We ran PET-OMat-S (machine-learned potential) on orthorhombic CdMg3N2I2 [Cmm2, no. 35] (+0.8% uniaxial strain along [010]) and found that its energy relative to the unstrained cell is 0.445 meV/atom and its uniaxial stress, positive in tension is 0.783 GPa.
We ran PBE+D3(BJ) on trigonal CuP2SbSe6 [P-31c, no. 163] (+0.8% biaxial strain in the (11-20) plane) and found that its energy relative to the unstrained cell is 0.421 meV/atom and its mean in-plane stress, positive in tension is 0.390 GPa.